Calculated properties

* glassy Y2Si2O7, reaction Si-O + NH3 → Si-NH2 + H-O of one molecule with one Si-O bond, for one 1.61 Å Si–O bond chosen for a low-energy transition state, attacked Si bonded to 4 O, leaving O bonded to 1 Si and 2 Y at 120° and 130° to that bond: rev-vdW-DF2 on r2SCAN+rVV10 geometries (remark: barely checked against measurements; a learned potential made the glass; other bonds change too; probably about 0.2 eV too low, to judge by coupled cluster on molecules; the search is unsure in glasses with a metal; includes the molecule's move from another atom, where it may react more easily; the attacked bond doesn't fully break; a higher saddle may lie on the way) activation energy relative to the molecule's lowest-energy state next to the bond 1.38 eV
* adsorbate-free rutile SnO2(110), etch step CF4(g) → CF3 (on 1 O) + F (on 1 Sn) (CF4 breaking its C-F bond), A_cell = 1.29 nm²: r2SCAN+rVV10 (remark: not checked against measurements; sensitive to the slab's thickness) activation barrier relative to the adsorbed reactants 1.84 eV, energy of the transition state with respect to the infinitely separated reactants 1.36 eV, reverse barrier 3.40 eV, overall activation barrier ΔE‡ (largest uphill difference between any state and a subsequent one) 1.84 eV
* NH2/H-terminated AlN(10-10), with one NH2 per surface Al and one H per surface N, reaction N-H* + N-Ga(NH2)2* → (N)2Ga(NH2)* + NH3 (condensation; following N-H* + GaMe3 → N-GaMe2* + CH4 and then N-GaMe2* + NH3 → N-GaMe(NH2)* + CH4 and then N-GaMe(NH2)* + NH3 → N-Ga(NH2)2* + CH4; the grafted Ga is bonded to one N and one NH2 of the surface), in-plane supercell area 0.93 nm²: rev-vdW-DF2//r2SCAN+rVV10 (remark: not checked against measurements) activation energy 0.79 eV, reverse activation energy from the adsorbed products 0.37 eV, ΔE‡_overall, largest rise from any state to a subsequent one, desorption step included 1.77 eV
* glassy InGaZnO4, reaction Ga-O + NH3 → Ga-NH2 + H-O of one molecule with one Ga-O bond, local environment of one typical 1.84 Å bond: 4 O around the attacked Ga, 2 Ga and 1 Zn around the leaving O, whose remaining bonds make 118° and 122° with that bond: PBE0-D3(BJ) on r2SCAN+rVV10 geometries (remark: barely checked against measurements; a learned potential made the glass; other bonds change too; probably about 0.2 eV too low, to judge by coupled cluster on molecules; the search is unsure in glasses with a metal; includes the molecule's move from another atom, where it may react more easily; the attacked bond doesn't fully break) activation energy relative to the molecule's lowest-energy state next to the bond 1.94 eV
* hydroxylated α-cristobalite SiO2(101) with 4.9 single silanols per nm², reaction O-Ni(acac)* + H2O + H2O → O-Ni(OH)* + Hacac + H2O (co-reactant's ligand exchange; following O-H* + Ni(acac)2 → O-Ni(acac)* + Hacac; the grafted Ni is bonded to one O and one OH of the surface), in-plane supercell area 1.63 nm²: ωB97M-V//r2SCAN+rVV10 (remark: r2SCAN+rVV10 missed its lab check on barriers; no saddle was found) activation barrier relative to the adsorbed state 2.86 eV
* β-Si3N4(0001) with 6.0 NH2 and 6.0 NH per nm², reaction N-Si(SiCl3)(NH2)2* + NH3 → N-Si(NH2)3* + SiHCl3 (co-reactant's ligand exchange; following N-H* + Si2Cl6 → N-Si(SiCl3)Cl2* + HCl and then N-Si(SiCl3)Cl2* + NH3 → N-Si(SiCl3)Cl(NH2)* + HCl and then N-Si(SiCl3)Cl(NH2)* + NH3 → N-Si(SiCl3)(NH2)2* + HCl; the grafted Si is bonded to one NH of the surface; SiCl3 = trichlorosilyl), 1.50 nm² cell: HSE06-D3(BJ)//r2SCAN+rVV10 with a ωB97M-V cluster correction (remark: r2SCAN+rVV10 missed its lab check on barriers) energy barrier relative to the adsorbed reactants 0.63 eV, barrier height measured from the separated reactants 0.24 eV, reverse activation energy relative to the adsorbed products 1.28 eV, effective activation barrier E_eff (maximum height of any state above any preceding state, desorption included) 0.68 eV
* otherwise clean c(4×4)α-reconstructed GaAs(001), reaction Cl* + H* → HCl(g) (recombinative desorption) at the two atoms of one dimer (Ga-Cl and As-H), middle dimer in its block, cell area 1.28 nm²: rev-vdW-DF2//r2SCAN+rVV10 (remark: r2SCAN+rVV10 missed its lab check on barriers) activation energy 0.96 eV, reverse activation energy from the adsorbed products 0.29 eV, ΔE‡_overall, largest rise from any state to a subsequent one, desorption step included 0.96 eV
* amorphous Si2N2O with surface concentrations [NH2] = 1.7 nm⁻², [OH] = 3.4 nm⁻² and [NH] = 3.4 nm⁻², etch step (*N)(*O)2Si(NH2) + H2O(g) → (*O)2Si(NH2)(OH) + *NH (H2O breaking the Si-N back bond), 1.18 nm² slab cell, reaction at the Si with starting bonds of 1.63 and 1.64 Å to O and 1.71 and 1.72 Å to N, of which the 1.72 Å one is cleaved: r2SCAN+rVV10 (remark: this method missed its lab check on barriers; a higher saddle may lie on the way; its edge-sharing tetrahedra may be unusually reactive; one patch of a glass that a learned potential made; one site of one small amorphous model; the surface is metastable, as it has a lower form) activation barrier relative to the adsorbed reactants 1.60 eV, energy of the transition state with respect to the infinitely separated reactants 0.68 eV, reverse barrier 0.71 eV
* (100) silicon with a 2×1 dimer reconstruction and every dimer atom singly H-terminated, etch step (*Si)2(*SiH)Si• + SF6(g) → (*Si)2(*SiH)SiF + SF5(g) (the dangling bond taking F from SF6), A_cell = 1.18 nm²: r2SCAN+rVV10 (remark: this method missed its lab check on barriers; semilocal DFT tends to lower or remove radicals' barriers) activation barrier relative to the adsorbed reactants 0.40 eV, energy of the transition state with respect to the infinitely separated reactants 0.16 eV, reverse activation energy relative to the adsorbed products 1.97 eV, ΔE_overall (maximum of later-state minus earlier-state energy, incl. desorption) 0.40 eV
* GaN(0001) with H background coverage around the reaction site, reaction H2O(g) + CH3* → OH* + CH4(g) (exchange with a surface group; the molecule's H atom bonds to the surface group's C atom, and the rest of the molecule stays on the surface) at a surface Ga atom, H on 3 of every 4 surface atoms, including a neighbouring Ga, 1.05 nm² slab cell: RPBE//r2SCAN+rVV10 (remark: not checked against measurements) activation barrier relative to the adsorbed state 0.88 eV, ETS − E(separated reactants) 0.20 eV, reverse activation energy from the adsorbed products 0.61 eV
* hydroxylated hexagonal La2O3(0001), with 10.0 OH per nm², reaction O-TaCl4* + H2O → O-TaCl3(OH)* + HCl (co-reactant's ligand exchange; following O-H* + TaCl5 → O-TaCl4* + HCl; the grafted Ta is bonded to two O of the surface; one surface proton has also moved), 1.20 nm² cell: RPBE//r2SCAN+rVV10 (remark: r2SCAN+rVV10 missed its lab check on barriers; a lower path may exist; the saddle may be that of another motion) forward barrier, highest climb from a minimum to a saddle point 0.61 eV, ETS − E(separated reactants) 0.42 eV, reverse barrier (from the adsorbed state) 0.76 eV, ΔE‡_overall, largest rise from any state to a subsequent one, desorption step included 0.61 eV
* Ge(110), with one F on each top Ge atom, etch step H(g) → H (on the site's own Ge), with the surface's Ge-Ge parted (the first reaction of H• near the Ge-Ge back bond of (*Ge)(*GeF)GeF2; once the site has reacted with 1 F2), 1.36 nm² cell: r2SCAN+rVV10 (remark: this method missed its lab check on barriers; another bond may react more easily; no saddle was found; semilocal DFT tends to lower or remove radicals' barriers) activation barrier from the start of the path 0.00 eV
* GaN (10-10) surface, otherwise clean, reaction NH3(g) + CH3* → NH2* + CH4(g) (exchange with a surface group; the molecule's H atom bonds to the surface group's C atom, and the rest of the molecule stays on the surface) at a surface Sc atom next to N, adjacent N-H group, surface supercell of 1.32 nm²: ωB97M-V//r2SCAN+rVV10 (remark: not checked against measurements) activation barrier relative to the adsorbed state 0.66 eV, ETS − E(separated reactants) -1.06 eV, reverse activation energy from the adsorbed products 1.27 eV
* Si46N32C26H28 model of a-SiCN:H at 21 at% H, reaction Si-H + H2 → Si-H + H2 of one molecule with one Si-H bond, at the bond site of the lowest-energy saddle point identified: PBE0-D3(BJ) on r2SCAN+rVV10 geometries (remark: barely checked against measurements; the glass is a bond-switching model; this glass's gap and easiest reactions may be those of defects; probably about 0.2 eV too low, to judge by coupled cluster on molecules) activation energy relative to the molecule's lowest-energy state next to the bond 2.28 eV
* glassy GeSe2, reaction Se-Se + CH3OH → Se-OCH3 + H-Se of one molecule with one Se-Se bond, one bond chosen as typical (2.35 Å), attacked Se coordinated by 1 Se and 1 Ge, leaving Se by 1 Se and 1 Ge, angle to the bond 97°: r2SCAN+rVV10 (remark: barely checked against measurements; a learned potential made the glass; probably about 0.2 eV too low, to judge by coupled cluster on molecules) activation energy relative to the molecule's lowest-energy state next to the bond 2.52 eV
* otherwise clean InP(110), reaction H2(g) + CH3* → H* + CH4(g) (exchange with a surface group; the molecule's H atom bonds to the surface group's C atom, and the rest of the molecule stays on the surface) at a surface In atom, a neighbouring P bears H, 1.47 nm² cell: RPBE//r2SCAN+rVV10 (remark: not checked against measurements) activation barrier relative to the adsorbed state 1.36 eV, ETS − E(separated reactants) 1.42 eV, reverse activation energy from the adsorbed products 1.54 eV, ΔE‡_overall, largest rise from any state to a subsequent one, desorption step included 1.42 eV
* hydrogenated amorphous silicon, with 10% H (modelled as H12Si108), reaction Si-H + HCl → Si-Cl + H2 of one molecule with one Si-H bond, at one 1.49 Å bond picked as typical, with the attacked Si bonded to 2 H and 2 Si, and the leaving H to 1 Si: rev-vdW-DF2 on r2SCAN+rVV10 geometries (remark: barely checked against measurements; a learned potential made the glass; probably about 0.2 eV too low, to judge by coupled cluster on molecules) activation energy relative to the molecule's lowest-energy state next to the bond -0.01 eV
* surface-fluorinated wurtzite ZnO(10-10), θ(F) = 11.9 nm⁻², ligand transfer F* + BCl3 → Cl* + BFCl2, which hands Cl to a top Zn atom (originally bonded to 4 F and 1 O; already with 1 Cl in place of as many F), 1.34 nm² slab cell: RPBE//r2SCAN+rVV10 (remark: r2SCAN+rVV10 missed its lab check on barriers; a barrierless path may exist; the saddle covers only part of the step; the surface is metastable, as it has a lower form) activation barrier from the start of the path 0.27 eV, ETS − E_separated reactants 0.71 eV, reverse activation energy from the adsorbed products 1.14 eV
* LiF(100), ligand transfer F* + BFCl2 → Cl* + BF2Cl, which hands Cl to a top Li atom (originally bonded to 5 F), 1.18 nm² cell: r2SCAN+rVV10 (remark: this method missed its lab check on barriers; a higher saddle may lie on the way; a lower path may exist; the saddle covers only a later part of the step) activation barrier relative to the adsorbed state 0.60 eV, ETS − E_separated reactants -0.37 eV
* bare Ta(110) surface, reaction NMe2* → MeN=CH2* + H* (ligand's decomposition on a metal; following HNMe2 → NMe2* + H), in-plane supercell area 1.23 nm²: RPBE//r2SCAN+rVV10 (remark: the saddle may be that of another motion; the starting surface has a lower form) forward barrier, highest climb from a minimum to a saddle point 0.13 eV
* glassy Hf2Si2O5N2, reaction Si-N + HCl → Si-Cl + H-N of one molecule with one Si-N bond, for one typical Si–N bond of length 1.72 Å, Si bound to 2 O and 2 N, departing N bound to 3 Si, Si–N–Si angles of 109° and 128° to this bond: rev-vdW-DF2 on r2SCAN+rVV10 geometries (remark: barely checked against measurements; a learned potential made the glass; other bonds change too; probably about 0.2 eV too low, to judge by coupled cluster on molecules; the search is unsure in glasses with a metal; includes the molecule's move from another atom, where it may react more easily; the attacked bond doesn't fully break) activation energy relative to the molecule's lowest-energy state next to the bond 0.17 eV
* clean germanium (001) surface with a 2×1 reconstruction, reaction S (adatom) + Ge (top layer) → S (top layer) + Ge (adatom) (an adatom's exchange into the top layer), in-plane supercell area 2.56 nm²: RPBE//r2SCAN+rVV10 (remark: not checked against measurements) activation energy 0.98 eV, reverse activation energy from an intermediate 0.68 eV
* amorphous Al2O3 with 7.2 F per nm², etch step HBr(g) → Br (on 1 Al) + H (on 1 O), with the surface's O-Al and O-Al parted (HBr splitting its H-Br bond, starting over Al and O), 1.11 nm² cell: rev-vdW-DF2//r2SCAN+rVV10 (remark: not checked against measurements; a lower path may exist; a surface atom is also pulled from its site; one patch of a glass that a learned potential made; the surface is metastable, as it has a lower form) activation barrier relative to the adsorbed reactants 0.38 eV, energy of the transition state with respect to the infinitely separated reactants -0.23 eV, reverse barrier 0.87 eV
* otherwise clean InSb(110), reaction H* + H* → H2(g) (recombinative desorption) at two top atoms that face each other across a trough (In-H and Sb-H), 1.80 nm² cell: HSE06-D3(BJ)//r2SCAN+rVV10 (remark: r2SCAN+rVV10 missed its lab check on barriers) activation energy 0.68 eV, reverse activation energy from the adsorbed products 1.37 eV